When the Zn_Ga–Zn_Ga complex in gallium mononitride (GaN) (charge 0, spin 1, about Cs symmetry, nucleus: Ga with 4 N at 1.93 to 1.94 Å, 1.93 Å from the atom with the most spin) is calculated with r2SCAN on HSE06 geometries (remark: probably depends on the cell's size), the e²qQ/h for ⁶⁹Ga is 3.31 MHz and the spin density integrated over the atom's Voronoi cell is -0.003 electrons.
When Al on Ga's site next to Ca on Ga's site in beta-Ga2O3 in C2/m (charge 0, spin 1/2, on the Ga site with 6 O at a mean 2.00 Å and the Ga site with 6 O at a mean 2.00 Å, about C1 symmetry, nucleus: Ga with 4 O at 1.81 to 1.92 Å, 1.92 Å from the atom with the most spin) is calculated with DD-PBE0 on HSE06 geometries, the e²qQ/h for ⁶⁹Ga is 40.2 MHz and the spin density integrated over the atom's Voronoi cell is -0.005 electrons.